Computed values

SrSnSSe (space group Pmm2) was studied in GGA-PBEsol (remark: without LO-TO splitting), where its highest optical phonon frequency at Γ equals 214 cm-1.

GaAlNAs (space group P3m1) was studied in GGA-PBEsol (remark: without LO-TO splitting), where its highest optical phonon frequency at Γ equals 686 cm-1.

HfTi2S5Se (space group P3m1, #156) was studied in rVV10 (remark: without LO-TO splitting), where its highest optical phonon frequency at Γ equals 343 cm-1.

SrLaRh2N2 (space group P-4m2, #115) was studied in GGA-PBEsol (remark: without LO-TO splitting), where its highest optical phonon frequency at Γ equals 803 cm-1.